[rev-vdW-DF2] the transition state for diffusion of F into the Mo/Si-terminated tetragonal MoSi2(110) surface, the most weakly bound atom of an adsorbed layer of 5.6 F atoms/nm² (3 per cell), with the others left on the surface, between its most stable site on the surface and that 2.15 to 4.3 Å deep (remark: rough, as the saddle is mainly a motion of other atoms; the saddle leads to a state with a displaced host atom): vibrational frequency of F in the fixed host (lower of two modes across the path) = 326 cm⁻¹, vibrational frequency of F in the fixed host (higher of two modes across the path) = 370 cm⁻¹
[r2SCAN molecular dynamics] H-terminated Si(111) with 7.8 H per nm² replaced by F, one impact of a neutral 50 eV Ar atom, normal-incidence trajectory, lateral offset 1.72 Å from F (1.6 Å above top) and 1.72 Å from Si (at top), T = 0 K (remark: the slab is thin for this impact; one trajectory, not a mean): greatest depth of the Ar (below the host's highest atom, negative above it) = 1.98 Å
[r2SCAN molecular dynamics] bare In0.5Ga0.5As(110) slab, recoil ejection of In from the surface, one trajectory, In atom with 3 In-As bonds to the surface, 0.71 Å down from the highest atom, given 6.46 eV at 25° from the outward surface normal, random unshadowed azimuth, cell area 1.46 nm², T = 0 K: magnetic moment within the In's atomic spheres (at 160.41 fs) = 0.00 μB, magnetic moment within the In's atomic spheres (at 194.37 fs) = 0.00 μB, magnetic moment within the In's atomic spheres (at 231.06 fs) = 0.10 μB, magnetic moment within the In's atomic spheres (at 269.48 fs) = 0.15 μB
[PBE0-D3(BJ)/SMD//B3LYP-D4] Sc-O bond breaking by HF(aq) in Sc2O3 modeled as a Sc(OH)F(H2O)-OSc(OH)2(H2O) cluster, microsolvated by 3 extra waters, 1 mol/L etchant, metal binds the entering ligand first (remark: this method missed its lab check; the metal has fewer neighbors than in many solids, so may react far more easily than its film; the metal may hold too few waters; ωB97M-V's barriers on metals are below measured ones; forms with a further bridge, which can be much lower, were left out): Gibbs energy barrier at 25 °C (largest rise from the reactants or any minimum reached first) = 39.8 kJ/mol, log10 of the Eyring rate per bond in s⁻¹ (25 °C, 1 mol/L of etchant) = 5.8
[r2SCAN] amorphous 3:2:1 indium-gallium-zinc oxide, O atom (bonded to 3 In and 1 Ga; 3.57 Å from the defect) at interstitial H (charge +1; as a hydroxyl; nearest metals In at 2.6 Å, In at 2.6 Å, Ga at 2.6 Å, Ga at 2.7 Å and In at 3.0 Å) (remark: such values missed their lab check; a learned potential made the glass): quadrupole coupling C_Q of ¹⁷O = -2.64 MHz, field-gradient asymmetry η = 0.64
[HISS] interstitial carbon near the interface between amorphous Al2O3 and the underlying amorphous InGaZn4O7, 1.8 Å into the amorphous InGaZn4O7 from interface 1, bonded to 3 O at charge +4, bonded to 1 O + 2 Zn at charge 0, Fermi level at the VBM of amorphous InGaZn4O7, against graphite (remark: one site in one model; not checked against measurements): formation energy (charge +1) = 1.48 eV, formation energy (charge 0) = 4.79 eV
[a mean-field microkinetic model on RPBE//rev-vdW-DF2 (worse than guessing on published processes)] thermal ALD of Ni2Al3 on Al-terminated Ni2Al3(10-11) from Ni(iPr-amd)2, then AlH(CH3)2, doses: 10 Pa for 2 s then 100 Pa for 10 s, with 5 s purges, iPr-amd: N,N'-diisopropylacetamidinate (remark: this model missed its lab check; the precursor already loosens a ligand as it lands; the model has no sink for the precursor's carbon, so any that stays limits growth; the cycles deposit an excess of the co-reactant's metal, with solid C favoured; the co-reactant alone keeps depositing its own metal): net Al growth per cycle (400 °C) = 8600 atoms/nm², net Ni growth per cycle (400 °C) = 0.00 atoms/nm²
[LC-ωPBE-D3(BJ)/SMD//B3LYP-D4] the aqueous cleavage of the Si-Si bond of SiF3-SiH2PH2 (a cluster model of phosphorus-doped silicon) by HF2⁻, 3 further explicit waters, etchant at 1 mol/L, associative path (remark: this method missed its lab check; in ωB97M-V/SMD it lies below a neighboring minimum, so is no barrier from that side): Gibbs energy of the fourth transition state relative to the separated reactants (2 H transfers, 25 °C) = 34.4 kJ/mol